Computed values

## hydroxylated monoclinic ZrO2(-111), with 4.5 bridging OH per nm², surface O atom (bonded to H and Zr, and to Si of the adsorbate; donating an H bond to I; 0.7 Å above the adsorbate-free surface's top heavy atom) beside reacted SiH2I2 (split into SiH2 (on O and Zr), I (on Zr) and I (with no bond to the surface)), coverage 0.75 per nm²
HSE06 ΔSCF on r2SCAN+rVV10 geometries results
remark: its lab check passed, but had no case like this; other products may be lower
O 1s core-level binding energy (CLBE, from the surface's pre-adsorption vacuum level, aligned to one measured peak): 537.00 eV
O 1s core-level shift with respect to the substrate line: 2.37 eV

## gaseous ReH3, name: rhenium trihydride
CCSD(T)//ωB97X-D3(BJ) results
remark: not checked against measurements; a ground state's spin is unsure; the ion may have a lower form
adiabatic electron affinity (AEA): 1.36 eV